First-principles data

Formula & Space group & System & Method & Average nearest-neighbor distance [Å] & Film thickness measured between the outermost atomic centers [Å] & Shortest interatomic distance [Å] \\
\hline
tetragonal Al$_{2}$NiTi & I4/mmm & (1 0 0) face, 6.5 Å film & DFT (PBE) & 2.583 & 4.821 & 2.468 \\
tetragonal ZrNbCN & P4/mmm & (1 1 0) face, 4.5 Å film & DFT (PBEsol) & 2.140 & 2.341 & 2.139 \\